According to r2SCAN+D3(BJ)-ATM, Nb4TiCN4 (space group R3m) (at 7.5 GPa) has a N(E) within ~0.2 eV of E_F of 0.410 states/eV per atom.

According to LDA (VWN), TiTaSi2 (space group P-6m2) has a N(E) within ~0.2 eV of E_F of 0.429 states/eV per atom and a mean Fermi velocity ⟨v_F⟩ of 6.422 10⁵ m/s.

At the GGA-PBE level, Zr4CN3 (space group #65) (+2% strain applied along the [001] axis) shows a N(E) within ~0.2 eV of E_F of 0.295 states/eV per atom, an energy difference ΔE with respect to the unstrained lattice of 5.442 meV atom⁻¹ and a tension-positive uniaxial stress of 7.210 GPa.

According to WC, ordered LaSe0.75S0.25 (space group #221) (at the lattice parameters of Lu4Se3S) has a N(E) within ~0.2 eV of E_F of 0.441 states/eV per atom.

At the LDA (VWN) level, Fe2PtPd5 (space group P4/mmm) shows a N(E) within ~0.2 eV of E_F of 1.083 states/eV per atom, a spin polarization near the Fermi level of -50.60 % and a largest atomic spin magnetic moment of 3.239 μ_B.

According to r²SCAN, ordered NiGe0.25Si0.75 (space group #146) ((0001) in-plane biaxial strain of -1.2%) has a N(E) within ~0.2 eV of E_F of 0.318 states/eV per atom, an energy difference ΔE with respect to the unstrained lattice of 2.876 meV atom⁻¹ and an average in-plane stress (σ_xx + σ_yy)/2 (tensile > 0) of -3.374 GPa.

At the WC level, MnFe7 (space group #65) ((010) in-plane biaxial strain of +0.5%) shows a N(E) within ~0.2 eV of E_F of 0.958 states/eV per atom, a spin polarization near the Fermi level of 45.86 % and a largest atomic spin magnetic moment of 2.211 μ_B.

At the optB88-vdW level, Bi2FeAlO6 (space group P4/mmm) (at 1.5 GPa) shows a N(E) within ~0.2 eV of E_F of 0.328 states/eV per atom and a spin polarization near the Fermi level of -61.25 %.

According to optB88-vdW, ordered Al0.25In0.25Ga0.5Sb (space group #16) (remark: doubtful) has a N(E) within ~0.2 eV of E_F of 0.412 states/eV per atom.

According to DFT-LDA, Cs2TaBiS6 (space group Fm-3m) has a N(E) within ~0.2 eV of E_F of 0.737 states/eV per atom.

At the GGA-PBEsol level, Ta2Ga3 (space group #83) shows a N(E) within ~0.2 eV of E_F of 0.476 states/eV per atom, a G_H of 55.38 GPa, an E_VRH of 149.0 GPa, a C11 of 232.2 GPa, a C12 of 99.54 GPa and a C13 of 144.6 GPa.

According to rSCAN, TiWN2 (space group #123) has a N(E) within ~0.2 eV of E_F of 0.546 states/eV per atom and a mean Fermi velocity ⟨v_F⟩ of 6.294 10⁵ m/s.

At the MS2 level, VSnS4 (space group #65) (at p = 2 GPa) shows a N(E) within ~0.2 eV of E_F of 0.240 states/eV per atom, a spin polarization near the Fermi level of 64.96 % and a largest atomic spin magnetic moment of 1.271 μ_B.

According to GGA-PBEsol, TiTaC2 (space group R-3m) (+0.5% biaxial strain in the (0001) plane) has a N(E) within ~0.2 eV of E_F of 0.296 states/eV per atom, a mean Fermi velocity ⟨v_F⟩ of 6.720 10⁵ m/s, an energy difference ΔE with respect to the unstrained lattice of 0.960 meV atom⁻¹ and an average in-plane stress (σ_xx + σ_yy)/2 (tensile > 0) of 3.053 GPa.

At the GGA-PBEsol level, PdCo3 (space group #166) ((0001) in-plane biaxial strain of -2.25%) shows a N(E) within ~0.2 eV of E_F of 1.104 states/eV per atom, a mean Fermi velocity ⟨v_F⟩ of 3.026 10⁵ m/s, a spin polarization near the Fermi level of -69.44 % and a largest atomic spin magnetic moment of 1.741 μ_B.

According to GGA-PBEsol, Hg2PI (space group #160) has a N(E) within ~0.2 eV of E_F of 0.067 states/eV per atom.

At the r2SCAN+rVV10 level, ZrNbN2 (space group P4/mmm) (-0.5% biaxial strain in the (001) plane) shows a N(E) within ~0.2 eV of E_F of 0.418 states/eV per atom.

At the RPBE+SOC level, WC-type molybdenum monophosphide shows a N(E) within ~0.2 eV of E_F of 0.384 states/eV per atom and a mean Fermi velocity ⟨v_F⟩ of 6.263 10⁵ m/s.

According to r²SCAN, Ag2Hg (space group P-6m2) has a N(E) within ~0.2 eV of E_F of 0.302 states/eV per atom.

According to SCAN, TiIr2PtSi4 (space group #6) (-2% strain applied along the [010] axis) has a N(E) within ~0.2 eV of E_F of 0.453 states/eV per atom.

According to r2SCAN+rVV10, Ti2CSe2 (space group #139) (at the lattice parameters of Ti2CS2) has a N(E) within ~0.2 eV of E_F of 0.370 states/eV per atom.

According to revPBE, niggliite (PtSn) has a N(E) within ~0.2 eV of E_F of 0.399 states/eV per atom and a mean Fermi velocity ⟨v_F⟩ of 9.136 10⁵ m/s.

At the PW91 level, HfWO4 (space group P4/mmm) shows a N(E) within ~0.2 eV of E_F of 0.767 states/eV per atom.

According to GGA-PBE, γ-TiCu (space group #129) (-3% strain applied along the [001] axis) has a N(E) within ~0.2 eV of E_F of 0.594 states/eV per atom, a mean Fermi velocity ⟨v_F⟩ of 3.624 10⁵ m/s, an energy difference ΔE with respect to the unstrained lattice of 5.257 meV atom⁻¹ and a tension-positive uniaxial stress of -3.811 GPa.

At the rev-vdW-DF2 level, ZrWS4 (space group #10) (at p = 0.5 GPa) shows a N(E) within ~0.2 eV of E_F of 0.528 states/eV per atom.

According to DFT-LDA, CrMoC2 (space group R-3m) has a N(E) within ~0.2 eV of E_F of 0.732 states/eV per atom, a mean Fermi velocity ⟨v_F⟩ of 3.068 10⁵ m/s, a spin polarization near the Fermi level of 31.25 % and a largest atomic spin magnetic moment of 1.440 μ_B.

At the r²SCAN level, LiLaAg4Ge4 (space group #99) shows a N(E) within ~0.2 eV of E_F of 0.392 states/eV per atom.

According to rev-vdW-DF2, a two-dimensional structure of niobium(IV) oxide (+1.6% uniaxial strain along the shortest lattice vector) (remark: doubtful: the cells may differ in a second way, such as a distortion that only some of them made, so their differences needn't come from the stated change) has a N(E) within ~0.2 eV of E_F of 0.652 states/eV per atom, an energy difference ΔE with respect to the unstrained lattice of 1.440 meV atom⁻¹ and a uniaxial stress (tension positive) of 2.074 N/m.

According to optB88-vdW, TaGe2 (space group P6222) has a N(E) within ~0.2 eV of E_F of 0.373 states/eV per atom.

According to GGA-PBEsol, hexagonal close-packed palladium ((10-10) in-plane biaxial strain of -1%) has a N(E) within ~0.2 eV of E_F of 2.353 states/eV per atom, an energy difference ΔE with respect to the unstrained lattice of 2.148 meV atom⁻¹ and an average in-plane stress (σ_xx + σ_yy)/2 (tensile > 0) of -2.189 GPa.

At the GGA-PBEsol level, Ta2VN3 (space group #155) (remark: doubtful) shows a N(E) within ~0.2 eV of E_F of 0.062 states/eV per atom.

According to PBE+D3(BJ), SbNbCl8 (space group #12) has a N(E) within ~0.2 eV of E_F of 0.293 states/eV per atom.